Simulation summary

wurtzite AlN containing 41.7 at.% chromium relative to total cations, relaxed lattice parameters and positions (zero stress), one Al$_{28}$Cr$_{20}$N$_{48}$ SQS, no configurational averaging by r²SCAN+rVV10 (remark: an electronic state is unsure) => V/N$_{cation}$ 21.44 Å³, axial ratio c/a 1.512, mean dimensionless internal parameter, u 0.3981, total magnetic moment of the cell (spin only, ferromagnetic initialization) 60 μ_B
polar orthorhombic (Pca21) HfO2 with Ca on 3.12% of the cation sites and compensating vacancies on 1.56% of the O sites, (001) film at 0% biaxial strain, one quasi-random Hf31CaO63 cell, uniform polarization reversal with the polar and spacer layers swapping roles by r²SCAN+rVV10 (remark: the band's highest image may be no saddle) => volume per cation site at the transition state 33.27 Å³, theoretical band gap E$_{g}$ (at the transition state) 4.53 eV
Ti-alloyed polar Pca2₁ ZrO$_{2}$ with Ti on 6.25% of cation sites, (001)-oriented film at +2% epitaxial strain, biaxial, one Zr$_{30}$Ti$_{2}$O$_{64}$ special quasirandom structure, uniform switching in which polar layers become spacers and vice versa by r²SCAN+rVV10 => volume per cation site at the transition state 34.77 Å³, theoretical band gap E$_{g}$ (at the transition state) 3.53 eV
Al-doped polar orthorhombic Hf$_{0.5}$Zr$_{0.5}$O$_{2}$ (Pca2₁) with Al on 6.25% of cation sites and charge-compensating vacancies on 1.56% of O sites, lattice-matched to the polar phase's (111) plane under +2% biaxial strain, own minimum-energy orientation, cation disorder from a single Hf$_{15}$Zr$_{15}$Al$_{2}$O$_{63}$ SQS by r²SCAN+rVV10 => V/N$_{cation}$ 33.80 Å³, in-plane film stress, averaged over the two in-plane directions (tensile > 0) 3.4 GPa